Calculated properties

compound	symmetry	theory	result
cerium indium protactinium oxide CeInPaO6	Cmcm	r2SCAN+U	computed smallest direct gap 2.22 eV
strontium niobium molybdenum oxide Sr2NbMoO6	P21/c	r²SCAN	energy above the lowest-energy combination of other phases 1 meV/atom